Calculated properties

compound; case; method; remark; kr,H/kr,D at 125 °C; kr,H/kr,D at 400 °C
near-interface Si dangling-bond defect backed by one N and two C at nitrided SiO2 on 4H-SiC(11-20); 0.6 Å into the 4H-SiC from interface 2, total charge 0, reaction: Si• + H2O → Si-OH + H; r²SCAN + harmonic transition-state theory; "one path at one site in one model; the bonds that change differ from those named; an end point may not be fully relaxed; only H's modes are counted; no tunnelling; not checked against measurements"; 0.9; 1.2
trivalent Si center back-bonded to two N atoms and one O atom near the Si(001)/Si4O5N2 interface; 1.9 Å into the amorphous Si4O5N2 from interface 1, total charge 0, reaction: Si• + NH3 → Si-NH2 + H; r²SCAN + harmonic transition-state theory; "one path at one site in one model; the bonds that change differ from those named; the released atom ends up bonded, not free; only H's modes are counted; no tunnelling; not checked against measurements"; 2.4; 1.8
oxygen vacancy near the a-HfO2/a-In2O3 interface; 5.4 Å into the amorphous HfO2 from interface 1, total charge +1, reaction: H in the O vacancy → the vacancy + H on a nearby anion; r²SCAN + harmonic transition-state theory; "one path at one site in one model; the products have a lower arrangement; only H's modes are counted; no tunnelling; not checked against measurements"; 4.0; 2.4
N DB with two Si back bonds near the Si3N4/Al0.25Ga0.75N interfaces on the polar faces; 4.8 Å into the amorphous Si3N4 from interface 2, the N face, (000-1), of Al0.25Ga0.75N against Si3N4, total charge 0, reaction: N• + H2 → N-H + H; r²SCAN + harmonic transition-state theory; "one path at one site in one model; only H's modes are counted; no tunnelling; not checked against measurements"; 2.0; 1.7